Calculated properties

a free-standing (211) film of 5 cation layers cut from antipolar orthorhombic (Pbca) ZrO2, indexed on a 10.1 × 5.3 × 5.1 Å cell, with 4 × (O replaced by NH) on each face per 91 Å² cell / one-shot HSE06 on r2SCAN+rVV10 orbitals and geometries (remark: not checked against measurements; sensitive to the arrangement of H; the k-mesh can miss a band edge) / electron affinity (from the bulk band edge, mean of both faces): 1.75 eV
a free-standing (001) film of 6 cation layers cut from polar orthorhombic (Pca21) HfO2, polar axis c, with 2 H2O taken up on each face per 26 Å² cell, faces named by its polarization as cut / one-shot HSE06 on r2SCAN+rVV10 orbitals and geometries (remark: not checked against measurements; the lowest empty level may be a vacuum state; the film left that phase as it relaxed, and what it became depends on the search; sensitive to the arrangement of H; the k-mesh can miss a band edge) / electron affinity (polarization's positive face): 0.63 eV / electron affinity (polarization's negative face): 1.08 eV / calculated band gap (counting any surface states): 5.00 eV
free-standing Hf0.5Zr0.5O2 slab (parent phase: tetragonal P42/nmc, orientation: (001), cation layers: 6), Miller indices for a 3.6 × 3.6 × 5.2 Å cell, alternating Hf and Zr planes, relaxed in-plane lattice, areas of the as-cut cell, unpassivated / one-shot HSE06 on r2SCAN+rVV10 orbitals and geometries (remark: not checked against measurements; the film left that phase as it relaxed, and what it became depends on the search; the k-mesh can miss a band edge) / electron affinity (mean of both faces): 3.02 eV
unsupported ultrathin film of rutile-phase GeO2 (P42/mnm) consisting of 6 cation planes parallel to (101), double-sided adsorption, 2 NH3 per side per (2×1) cell of 46 Å² / one-shot HSE06 on r2SCAN+rVV10 orbitals and geometries (remark: not checked against measurements; sensitive to the arrangement of H; the k-mesh can miss a band edge) / electron affinity (from the bulk band edge, mean of both faces): 3.03 eV